Computed values

With DD-PBE0 on HSE06 geometries, we obtain for Pt at a substitutional site (Pt(Si)) in silicon (charge -1, spin 1/2, about C1 symmetry, nucleus: Si with 1 Pt at 2.32 Å and 3 Si at 2.34 to 2.40 Å, 2.32 Å from the atom with the most spin) (remark: not the lowest state that a search found; the ground state is unsure) an integrated spin magnetization in the atom's Voronoi volume of 0.111 electrons.
With DD-PBE0 on HSE06 geometries, we obtain for a complex of a Cl atom occupying a C lattice site and a vacancy on the C sublattice (Cl(C)–V(C)) in 4H-silicon carbide (4H polytype, charge +2, spin 1/2, on the quasi-cubic site of C and the quasi-cubic site of C, about C1 symmetry, nucleus: Si with 3 C at 1.87 to 1.90 Å and 1 Si at 2.65 Å, with the most spin) an integrated spin magnetization in the atom's Voronoi volume of 0.240 electrons.
With r2SCAN on HSE06 geometries, we obtain for a complex of a Ge atom occupying a Si lattice site and an O atom occupying a N lattice site (Ge(Si)–O(N)) in beta-silicon nitride [P63/m, No. 176] (charge 0, spin 1/2, on the N site with 3 Si at a mean 1.73 Å, about Cs symmetry, nucleus: Si with 4 N at 1.71 to 1.74 Å, 2.9 Å from the atom with the most spin, mean of 2 alike) (remark: this charge is never the stable one) an integrated spin magnetization in the atom's Voronoi volume of 0.001 electrons.
With PBEsol on HSE06 geometries, we obtain for interstitial Ta in monoclinic HfO2 [P21/c] (charge +2, spin 1/2, about C1 symmetry, nucleus: Ta with 7 O at 2.07 to 2.39 Å and 2 Hf at 2.54 to 2.76 Å, part of the defect and with the most spin) an integrated spin magnetization in the atom's Voronoi volume of 0.447 electrons.